DFT results

With r²SCAN, we obtain for MgZn2-type TiZn2 a density ρ of 6.70 g/cm^3, a ΔE vs. competing phases of -53 meV/atom, a cohesive energy E_c of 2.83 eV per atom and a DOS(E_F) of 0.47 per eV per atom. Calculations on ZnW2O6 (#31) with r²SCAN+U yield a density ρ of 8.41 g/cm^3 and a ΔE vs. competing phases of 115 meV/atom. Calculations on Fe6CoGe (#166) with r²SCAN yield a density ρ of 8.21 g/cm^3, a ΔE vs. competing phases of 27 meV/atom, a cohesive energy E_c of 4.65 eV per atom and a DOS(E_F) of 0.46 per eV per atom. With r²SCAN, we obtain for MgNb4O10 (#1) a density ρ of 5.21 g/cm^3, a ΔE vs. competing phases of 73 meV/atom and a cohesive energy E_c of 6.54 eV per atom. With r²SCAN, we obtain for corundum-type Ti2O3 (#167) a density ρ of 4.63 g/cm^3, a ΔE vs. competing phases of -21 meV/atom, a cohesive energy E_c of 6.74 eV per atom and a DOS(E_F) of 0.21 per eV per atom. As measured, it has a density of 4.6 g/cm³ (hexagonal, theoretical density) and a cohesive energy of 6.641 eV per atom (heats of formation). Calculations on Zn2Si2AsP3 (#5) with r²SCAN+rVV10 yield a density ρ of 3.81 g/cm^3, a ΔE vs. competing phases of 4 meV/atom and a cohesive energy E_c of 3.70 eV per atom. With r²SCAN, we obtain for NbGaGe (#43) a density ρ of 8.00 g/cm^3, a ΔE vs. competing phases of 26 meV/atom, a cohesive energy E_c of 4.71 eV per atom and a DOS(E_F) of 0.30 per eV per atom. Calculations on ScMgIn (#194) with r²SCAN yield a density ρ of 4.62 g/cm^3, a ΔE vs. competing phases of -2 meV/atom, a cohesive energy E_c of 3.10 eV per atom and a DOS(E_F) of 0.20 per eV per atom. Calculations on Mn5Ti(PO4)6 (#4) with r²SCAN+U yield a density ρ of 3.51 g/cm^3 and a ΔE vs. competing phases of 25 meV/atom. Calculations on Ti4C3Bi (R-3m) with r²SCAN yield a density ρ of 6.91 g/cm^3, a ΔE vs. competing phases of 67 meV/atom, a cohesive energy E_c of 6.26 eV per atom and a DOS(E_F) of 0.47 per eV per atom. Calculations on Mn2Co2Al7 (#12) with r²SCAN yield a density ρ of 4.61 g/cm^3, a ΔE vs. competing phases of 78 meV/atom, a cohesive energy E_c of 4.03 eV per atom and a DOS(E_F) of 0.25 per eV per atom. Calculations on breithauptite (NiSb) (#194) with OFR2 yield a density ρ of 8.85 g/cm^3 and a DOS(E_F) of 0.48 per eV per atom. In experiments on it, the density is 8.629 g/cm³ (breithauptite, calculated from X-ray cell).